Calculated properties

* 2H-WSe2 (P63/mmc), Cl on Se's site: DD-RSH-CAM (remark: not converged with the cell's size; this method missed its lab check) charge-state transition level (0/1+) referenced to the VBM 1.22 eV, charge-state transition level (0/1+) under the CBM 0.29 eV
* C–H bond scission in C5H6* to give C5H5* and H* on Ir(211): harmonic transition-state theory on RPBE//rev-vdW-DF2 log10(k$_1$/s⁻¹), forward step, T = 200 °C 4.5, log10(k$_1$/s⁻¹), forward step, T = 300 °C 5.9, log10(k$_1$/s⁻¹), forward step, T = 400 °C 7.0, 300 °C reverse rate constant per site at unit coverages, log10(k/s⁻¹) 3.8, log10 γ at 300 °C, γ = reaction probability per gas-surface collision 0.0
* stack of Al2O3 on In-terminated InP(001), interface 1, the upper cation-terminated (001) face of InP against Al2O3: TASK (remark: one small model of the interface; the same calculation in HSE06 missed its lab check) ΔE$_V$ = E$_V$(InP) − E$_V$(a-Al$_2$O$_3$) 1.25 eV, CBO, CBM of a-Al$_2$O$_3$ minus CBM of InP 3.09 eV
* VSi2 (P6222), (10-10) surface, outer planes as cut: Si2/V/Si2/Si at depths of 0.0/0.6/1.3/1.9 Å: RPBE//rev-vdW-DF2 (remark: not checked against measurements) surface energy (at mid-range chemical potentials) 2.1 J m-2
* SiBrCl$_2$ on Si-terminated TiSi(210) (b < c < a setting): optB88-vdW//rev-vdW-DF2 (remark: the same calculation in rev-vdW-DF2 missed its lab check) formation energy referenced to gas-phase HCl, SiH$_4$, HBr and H$_2$ -4.19 eV
* the first intermediate in the aqueous cleavage of the Si-N bond of Si(NH2)2-NH in the ring Si(NH2)2NH(SiH2NH) (a cluster model of silicon nitride) by F⁻, 3 further explicit waters, etchant at 1 mol/L, associative path; at this point: adduct: ωB97M-V/SMD//B3LYP-D4 Wiberg bond index (WBI) for the Si-N bond to the departing group 0.52, net atomic charge of the silicon centre from intrinsic atomic orbitals 1.75 e, intrinsic atomic orbital (IAO) charge of the departing nitrogen -1.19 e, Wiberg bond order (WBO) of the new silicon–fluorine bond 0.45
* Si(NH$_2$)$_3$-NH$_2$ + H$_3$PO$_4$ reaction in water (Si–N bond breaking, silicon nitride cluster model), extra explicit H2O: 3, etchant: 1 M, path: second alternative to the lowest found, mechanism: associative: LC-ωPBE-D3(BJ)/SMD//B3LYP-D4 (remark: this method missed its lab check; ωB97M-V's Si-N barriers are far below those from measured etch rates) activation free energy at 25 °C (largest rise from the reactants or any earlier minimum) 49.3 kJ mol⁻¹
* Mo((CH3)3CN)2Cl adsorbed on Mo(110): optB88-vdW//rev-vdW-DF2 (remark: the same calculation in rev-vdW-DF2 missed its lab check; some starts fell apart, so it may be short-lived) formation energy referenced to solid Mo and gas-phase CH$_4$, NH$_3$, HCl and H$_2$ 1.51 eV
* the gas-phase dissociative ionization e⁻ + PH(tBu) → PH⁺ + tBu + 2 e⁻: B2GP-PLYP-D3(BJ)//ωB97X-D3(BJ) (remark: not checked against measurements) minimum energy thermochemically required for the reaction at 0 K 12.59 eV
* the gas-phase dissociation Ru(chd)(CO)3⁺ → Ru(chd)(CO)2⁺ + CO, chd: 1,3-cyclohexadiene: ωB97M-V//ωB97X-D3(BJ) (remark: not checked against measurements; far from the other functionals) D(0 K) 0.96 eV
* Ru(0001) (clean surface), C atom (in C2H5Ga; bonded to 2 H, C and Ga) of reacted GaEt3 (split into C2H5Ga (on Ru) and 2 × C2H5 (on Ru)), 0.99 nm⁻² coverage: r²SCAN ΔSCF on r²SCAN+rVV10 geometries (remark: its lab check passed, but had no case like this; other products may be lower) carbon 1s electron binding energy below the Fermi level after calibration against a single experimental peak 283.77 eV
* RuAl (ruthenium monoaluminide) (Pm-3m), substrate-free layer, 1.04 nm thick, parallel to the (100) plane, 7 atomic layers, Al-terminated on both sides, T = 300 K, transport along [010], projected onto atomic spheres: r2SCAN ballistic conductance projected onto layer 1 from the top (Al), normalised to the total 1.9 %, ballistic conductance projected onto layer 2 from the top (Ru), normalised to the total 25.7 %, ballistic conductance projected onto layer 3 from the top (Al), normalised to the total 1.4 %, ballistic conductance projected onto layer 4 from the top (Ru), normalised to the total 42.2 %
* methyl-terminated OSG (SiCOH) with Me/Si = 1.0 (Si$_{22}$C$_{22}$O$_{33}$H$_{66}$ cell), reaction Si-O + NH3 → Si-NH2 + H-O of one molecule with one Si-O bond, final state, one site selected for a low TS, site geometry: d(Si–O) = 1.63 Å, ∠Si–O–Si = 140°, neighbors: 3 O + 1 C (attacked Si), 2 Si (leaving O): r²SCAN+rVV10 (remark: the glass is a bond-switching model) partial charge of the attacked silicon from Bader analysis 3.12 e, QTAIM charge of the leaving O atom -1.49 e, QTAIM charge of the molecule's N atom -1.63 e, Bader charge of the transferred hydrogen 0.64 e
* H$_2$O adsorbed on Si-terminated CoSi$_2$(111) with 16.1 × 10¹⁴ atoms/cm² of predeposited Si, 1.12 nm² of surface per periodic cell: rev-vdW-DF2 (remark: this method missed its lab check on clean surfaces) E$_{ad}$ (negative = bound) -0.17 eV
* displacement of 3 H$_2$O from [Sn(NH$_3$)(H$_2$O)$_5$]²⁺(aq) by NH$_3$(aq) to form [Sn(NH$_3$)$_2$(H$_2$O)$_2$]²⁺(aq): ωB97M-V/SMD//B3LYP-D4 with no outer waters (remark: this method missed its lab check; the method's mean absolute error on like measurements is 8.1 log units) log10 of the association constant at 25 °C 7.1, Δ$_r$G⦵(25 °C) -40.7 kJ mol⁻¹
* CH$_3$N(CH$_2$)CHC(CH$_2$)O* → CH$_2$N(CH$_2$)CHC(CH$_2$)O* + H* on Cu(111): harmonic transition-state theory on optB88-vdW//rev-vdW-DF2 (remark: the same calculation in rev-vdW-DF2 missed its lab check on barriers) log10(k$_1$/s⁻¹), forward step, T = 200 °C 2.4, log10(k$_1$/s⁻¹), forward step, T = 300 °C 4.1, log10(k$_1$/s⁻¹), forward step, T = 400 °C 5.4, 300 °C reverse rate constant per site at unit coverages, log10(k/s⁻¹) 9.5
* (Mg, Ge)-codoped w-GaN with Mg on 12.5% and Ge on 12.5% of cation sites, zero pressure, one Ga$_{36}$Mg$_6$Ge$_6$N$_{48}$ SQS: r²SCAN+rVV10 (remark: not checked against measurements) piezoelectrically stiffened longitudinal sound velocity along the c axis 8.04 km/s
* gaseous Mo(O)EtCl, name: chloro(ethyl)oxomolybdenum: ωB97M-V without VV10//ωB97X-D3(BJ) (remark: a ground state's spin is unsure) electric dipole moment 3.86 D
* dissociative (e,2e) reaction of gas-phase SrBr leading to Br⁺ and atomic Sr: ωB97M-V//ωB97X-D3(BJ) (remark: not checked against measurements) minimum energy thermochemically required for the reaction at 0 K 15.18 eV
* β-Si$_3$N$_4$(0001) with NH$_2$ and NH coverages of 6.0 and 6.0 nm⁻², etch step (*N)2(*NH)HfF + HF(g) + H2O(g) → (*N)2HfF2···*NH2 + H2O(g) (HF adding across the Hf-N back bond (to *NH), with H2O as the proton's relay; Hf in place of the reacting Si atom; the site also has a dative bond to *NH), computational cell spanning 1.50 nm² in the surface plane: HSE06-D3(BJ)//r²SCAN+rVV10 with a ωB97M-V cluster correction (remark: not checked against measurements) pre-reaction coadsorption energy of the two molecules (negative values indicate binding) -1.23 eV, energy of the separated products relative to the separated reactants -1.65 eV, reaction energy from separated reactants to adsorbed products -2.08 eV, desorption energy of the gas-phase product 0.44 eV
* a rearranged form of bare monoclinic HfO2(001), after replacing 8.5 O per nm² by S, 1.05 nm² cell: RPBE//r²SCAN+rVV10 (remark: a rebuilt layer, which a real surface needn't reach) vacuum-level shift ΔE$_{vac}$ from the unmodified surface, with the slab-interior potential as reference 0.91 eV
* gaseous AlI, name: aluminium monoiodide: binary-encounter-Bethe (BEB) theory on Hartree-Fock orbitals with an ωB97M-V threshold (remark: not checked against measurements) total ionisation cross section σ$_{ion}$ for 10 eV electrons 0.407 Å², total ionisation cross section σ$_{ion}$ for 12 eV electrons 1.75 Å², total ionisation cross section σ$_{ion}$ for 15 eV electrons 3.77 Å², total ionisation cross section σ$_{ion}$ for 20 eV electrons 6.25 Å², total ionisation cross section σ$_{ion}$ for 30 eV electrons 8.57 Å², total ionisation cross section σ$_{ion}$ for 50 eV electrons 9.43 Å²
* TiN (Fm-3m), free-standing 0.64 nm thick (100) film, 3 atomic layers, with 5.6 O atoms/nm² adsorbed in an ordered layer on the top face: r2SCAN (remark: this method missed its lab check on elements' work functions; partly reconstructed from the ideal cut) (Φ$_{top}$ + Φ$_{bottom}$)/2 4.86 eV
* monoclinic (P21/c) ZrO2 with Pr on 6.25% of the cation sites and compensating vacancies on 1.56% of the O sites, stress-free, one quasi-random Zr30Pr2O63 cell: LDA (remark: not checked against measurements) orientationally averaged ε$_∞$ 5.26
* the gas-phase ion-pair formation e⁻ + Ga(NEtMe)2 → Ga(NEtMe)⁺ + NEtMe⁻ + e⁻: B2GP-PLYP-D3(BJ)//ωB97X-D3(BJ) (remark: not checked against measurements) minimum energy thermochemically required for the reaction at 0 K 7.84 eV
* dried a-SiO$_2$ with strained, exposed Si sites and 1.4 free OH/nm², SiCl4 adsorbed, cell footprint 1.45 nm²: r²SCAN+rVV10 (remark: one patch of a glass that a learned potential made; the slab has a lower form) d(Cl_ads–H_surf), shortest 2.41 Å, Bader charge of the adsorbate 0.03 e
* dissociative electron capture by gaseous GeOI$_2$ to give GeI$_2$⁻ and atomic oxygen: PBE0-D3(BJ)//ωB97X-D3(BJ) (remark: not checked against measurements) minimum energy thermochemically required for the reaction at 0 K 1.51 eV
* amorphous In-Ga-Zn oxide (In:Ga:Zn = 3:1:2), Zn atom (bonded to 4 O at 1.94 to 1.99 Å), defect-free, quenched sample 1: LAK on r²SCAN geometries (remark: such values missed their lab check; a learned potential made the glass) nuclear quadrupole coupling constant C_Q of ⁶⁷Zn 10.4 MHz
* gas-phase dissociation SH(OMe) → SH + OCH3: r²SCAN-D4//ωB97X-D3(BJ) (remark: not checked against measurements) bond cleavage energy at 0 K 2.30 eV
* bond scission of adsorbed Ta(C$_2$H$_5$)I$_4$ that gives TaI$_4$* and C$_2$H$_5$* on the Al-terminated (110) surface of Al$_3$Ta: harmonic transition-state theory on RPBE//rev-vdW-DF2 log10(k$_1$/s⁻¹), forward step, T = 200 °C 9.9, log10(k$_1$/s⁻¹), forward step, T = 300 °C 10.4, log10(k$_1$/s⁻¹), forward step, T = 400 °C 10.8, 300 °C reverse rate constant per site at unit coverages, log10(k/s⁻¹) -1.7
* 2H-WSe$_2$ (P63/mmc) doped on the W site to Nb/(Nb + W) = 12.5% (2.0×10²¹ cm⁻³), layered bulk, neutral dopants in a periodic supercell, undoped r2SCAN+rVV10 lattice parameters, without SOC: TASK on r²SCAN+rVV10 geometries (remark: not checked against measurements; the sampled k-points may miss some valleys) VBM position above E$_F$ in the charged, jellium-compensated undoped cell with the same hole count 0.468 eV
* (101)-oriented Rh$_2$Si surface (Pnma), outer planes as cut: Si/Rh/Rh/Rh at depths of 0.0/0.2/0.5/0.7 Å, number 1 by rising energy of 2 such terminations, which differ deeper down, axes: 5.5 × 3.9 × 7.4 Å: RPBE//rev-vdW-DF2 (remark: not checked against measurements) surface energy (at mid-range chemical potentials) 1.7 J m-2